{"compound": "titanium niobium aluminum carbide (Ti3NbAl2C2)", "space_group": "P3m1, trigonal", "method": "DFT-r2SCAN", "unscreened Drude plasma energy [eV]": 3.15, "lowest bare plasma energy over all polarisations [eV]": 1.96, "lowest plasmon energy ħω_pl [eV]": 17.20, "solar absorptance αs (opaque) [%]": 49, "visible transmittance T_vis at a film thickness of 10 nm [%]": 30, "hyperbolic spectral bandwidth Δ(ħω) [eV]": 0.00}
{"compound": "silver ruthenium oxide (Ag4Ru6O19)", "space_group": "I23, cubic", "system": "Mössbauer signal from 99Ru nuclei", "method": "DFT-r2SCAN", "chemical isomer shift of Ru relative to ruthenium metal [mm/s]": 0.15, "quadrupole coupling eQV_zz at the Ru site [mm/s]": 0.48, "EFG tensor eigenvalue Vzz for Ru [×10²¹ V/m²]": 6.14}